Calculated properties

the oxidation of the Si-Si linkage in Si(SiH$_{3}$)(OH)$_{2}$-SiH$_{3}$ (a molecular model of silicon) in aqueous media with H$_{2}$O$_{2}$ as the oxidant (etchant 1 mol dm⁻³, 1 additional explicit solvent water, stepwise oxidation) was studied in DLPNO-CCSD(T)/CBS//B3LYP-D4 plus ωB97M-V/SMD solvation (remark: this method missed its lab check), where its Gibbs energy barrier at 25 °C (largest rise from the reactants or any minimum reached first) equals 115.2 kJ/mol and its log10 of the Eyring rate per bond in s⁻¹ (25 °C, 1 mol/L of etchant) equals -7.4.
Within LC-ωPBE-D3(BJ)/SMD//B3LYP-D4, Zr(OH)$_{3}$–OZr(OH)$_{3}$ + H2O (aqueous Zr–O cleavage, ZrO$_{2}$ cluster model) (no additional explicit H2O molecules, 1 mol/L etchant, hydrolytic route) (remark: this method missed its lab check; the metal has fewer neighbors than in many solids, so may react far more easily than its film; the metal may hold too few waters; ωB97M-V's barriers on metals are below measured ones; forms with a further bridge, which can be much lower, were left out) is found to have a Gibbs energy barrier at 25 °C (largest rise from the reactants or any minimum reached first) of 54.4 kJ/mol and a log10 of the Eyring rate per bond in s⁻¹ (25 °C, in pure water) of 3.3.
Within r²SCAN-D4/SMD//B3LYP-D4, the aqueous cleavage of the Sc-N bond of Sc(OH)F(H2O)-NHSc(OH)2(H2O) (a cluster model of ScN) by F⁻ (3 further explicit waters, etchant at 1 mol/L, a path on which the metal first binds the new group) (remark: this method missed its lab check; the metal has fewer neighbors than in many solids, so may react far more easily than its film; the metal may hold too few waters; ωB97M-V's barriers on metals are below measured ones; forms with a further bridge, which can be much lower, were left out) is found to have a Gibbs energy barrier at 25 °C (largest rise from the reactants or any minimum reached first) of 45.4 kJ/mol and a log10 of the Eyring rate per bond in s⁻¹ (25 °C, 1 mol/L of etchant) of 4.8.
the aqueous cleavage of the Si-F bond of Si(SiH3)3-F (a cluster model of silicon after a halogen's etch) by HO2⁻ (keeping its O-O bond) (microsolvated by 3 extra waters, 1 mol/L etchant, associative route) was studied in PBE0-D3(BJ)/SMD//B3LYP-D4 (remark: this method missed its lab check; another of the molecules may react from a side branch more easily), where its Gibbs energy barrier at 25 °C (largest rise from the reactants or any minimum reached first) equals 39.9 kJ/mol and its log10 of the Eyring rate per bond in s⁻¹ (25 °C, 1 mol/L of etchant) equals 5.8.